DFT results

We ran RPBE on r2SCAN geometries on vacancy-mediated platinum diffusion in NiSi (Pnma, #62) (solute Pt substituted for Si plus an Si vacancy as the starting pair, whose minimum-energy configuration has Pt on the Ni site, b < a < c, rich conditions bounded by the pure elements or by vacancies forming spontaneously, ignoring competing phases) (remark: the same calculation in r2SCAN missed its lab check; may not be converged with the cell's size; diffusion in real samples may be far faster) and found that its Q with thermal equilibrium vacancies (Ni-rich limit) is 1.61 eV and its Q with thermal equilibrium vacancies (Si-rich limit) is 2.54 eV.

We ran r2SCAN ΔSCF on a Rh_Ti center in tetragonal SrTiO3 (I4/mcm, #140) (charge -1, atom: Ti with 6 O at 1.89 to 1.98 Å, 3.9 Å from the defect) (remark: such values missed their lab check, which had only other elements) and found that its binding-energy shift of the Ti 2p photoemission peak from its position in the defect-free material is -0.31 eV, its initial-state Ti 2p binding-energy shift with respect to the pristine crystal is -0.13 eV and its screening contribution to the Ti 2p binding-energy shift with respect to the pristine crystal is -0.18 eV.

We ran DFT-r2SCAN on vacancy-mediated tin diffusion in V2N (P-31m, #162) (on the V sublattice, in a pair with one V vacancy) and found that its net Bader charge of the Sn atom in the transition state is 0.24 e, its μ(Sn) at the transition state is 0 μB, its V_rel (saddle point) is 8.0 Å3, its closest Sn-N contact in the saddle-point configuration is 2.22 Å and its closest Sn-V contact in the saddle-point configuration is 2.73 Å.

When Si–Si bond cleavage in the silicon cluster model Si(SiH3)2F-SiH3 by HF2⁻ in the presence of NH4⁺ in aqueous solution (3 extra explicit H2O, [preassociated etchant] = 1 M, associative mechanism) is calculated with ωB97M-V/C-PCM//B3LYP-D4 (remark: this method missed its lab check), the free energy of the pre-reaction complex with respect to the isolated reactants at 25 °C is 21.5 kJ mol⁻¹, the G_rel of the intermediate (adduct, 25 °C, separated reactants as reference) is 23.2 kJ mol⁻¹, the G(TS2) − G(separated reactants) for Si–Si breaking with 2 H transfers at 25 °C is 95.9 kJ mol⁻¹ and the Gibbs free energy of the product complex relative to the separated reactants at 25 °C is -89.1 kJ mol⁻¹.

When HCHO_ad on the molybdenum (110) facet already bearing Cp ligands at a surface density of 2.3 nm⁻² (lateral cell area: 1.75 nm²) is calculated with rev-vdW-DF2, the shortest interfacial C–Mo bond, adsorbate C to surface Mo is 2.31 Å, the shortest interfacial H–Mo bond, adsorbate H to surface Mo is 2.09 Å, the shortest interfacial O–Mo bond, adsorbate O to surface Mo is 2.09 Å, the longest C-H bond length in the adsorbate is 1.15 Å and the intra-adsorbate C–O bond length is 1.43 Å.

When an O atom (bonded to 3 In and 1 Ga; to 2 In and 1 Ga without the defect; 3.12 Å from the defect) at an O vacancy with one H 2.9 Å away (charge -1; as H on metal; the missing O was bonded to 2 In, 1 Ga and 1 Zn; the metals nearest to the vacant site are Ga at 1.4 Å, In at 2.0 Å, In at 2.2 Å, Zn at 2.4 Å and Ga at 3.2 Å) in amorphous InGaZnO_x (In/Ga/Zn molar ratio 3/1/1) is calculated with DFT-r2SCAN (remark: such values missed their lab check; a learned potential made the glass; the structure isn't a minimum in HSE06; it may ionize in a larger cell; metals trap two of the electrons, and in HSE06 such forms are almost never as stable as charge +1), the ¹⁷O C_Q is 3.15 MHz and the asymmetry parameter of the nuclear quadrupole interaction is 0.12.

When CH3C(C)CH2* → CH3C(C)CH* + H* on Al/Ru-terminated RuAl(110) is calculated with optB88-vdW//rev-vdW-DF2 (remark: the same calculation in rev-vdW-DF2 missed its lab check), the activation barrier relative to the adsorbed reactant is 0.65 eV.

We ran DFT-HSE06 on the C_Ge–Sn_Ge complex in α-Ge (most stable configuration of each charge state) and found that its algebraically smallest eigenvalue of Pij, the elastic dipole tensor, in the 0 charge state (positive if the crystal expands) is -8.3 eV, its intermediate principal elastic dipole component, charge 0 (sign convention: positive = expansive) is -8.3 eV and its largest eigenvalue of the defect force-dipole tensor at charge 0 (positive when the defect expands the lattice) is -7.1 eV.

When a surface Ti atom (bonded to 5 O, and to Cl of the adsorbate; 0.8 Å below the adsorbate-free surface's top heavy atom; one of 3 alike) beside intact adsorbed ZrCl4 on clean anatase TiO2(101) surface (at a coverage of 0.86/nm²) is calculated with r2SCAN ΔSCF on r2SCAN+rVV10 geometries (remark: its lab check passed, but had no case like this; its calibration, in a metal, may not carry over; less sure, as electrons probably drifted into a level that the hole pulls down; less sure for a transition metal in a compound), the Ti 2p3/2 BE (vs. E_vac of the adsorbate-free surface, one-point calibration to experiment) is 463.39 eV.

We ran DFT-r2SCAN on a Zn atom (bonded to 4 O; 3.61 Å from the defect) at an O vacancy holding one H (charge +1; as H on metal; the missing O was bonded to 1 In and 3 Zn; nearest metals Zn at 2.0 Å, Zn at 2.2 Å, In at 2.6 Å, Zn at 2.7 Å and Zn at 3.2 Å) in a-In-Zn-O (cation ratio In:Zn = 1:5) (remark: such values missed their lab check; a learned potential made the glass) and found that its ⁶⁷Zn quadrupolar coupling constant C_Q is -12.2 MHz and its asymmetry parameter of the nuclear quadrupole interaction is 0.11.

We ran HSE06 ΔSCF on r2SCAN geometries on the metal atom (of those within 4 Å) whose 1s level changes most at interstitial H (charge +1) in a-In-Zn-O (cation ratio In:Zn = 1:2) (remark: not checked against measurements; a learned potential made the glass; without the cell's charged background, about 0.2 eV higher per unit of positive charge; some sites include a lasting rearrangement of the glass) and found that its site-averaged In 3d CLS (6 In sites, site BE minus mean In BE in the defect-free film) is 0.21 eV, its minimum In 3d core-level binding-energy shift over 6 In sites (relative to the In mean in the defect-free film) is -0.02 eV and its Eb(In 3d, highest of 6 In sites) − Eb(In 3d, defect-free film mean) is 0.48 eV.

When the decomposition of MoOCl4* to MoOCl3* + Cl* over silicon-terminated Mo3Si(110) with preadsorbed iodine (5.2 atoms/nm²) (lateral cell area: 1.35 nm²) is calculated with harmonic transition-state theory on optB88-vdW//rev-vdW-DF2 (remark: the same calculation in rev-vdW-DF2 missed its lab check on clean surfaces' barriers; only an estimate, as no saddle converged; may be too fast, as any rise to the separated fragments isn't counted), the log10 of the rate constant of the forward reaction in s⁻¹ at 200 °C is 7.1, the log10 of the rate constant of the forward reaction in s⁻¹ at 300 °C is 8.1 and the log10 of the rate constant of the forward reaction in s⁻¹ at 400 °C is 8.8.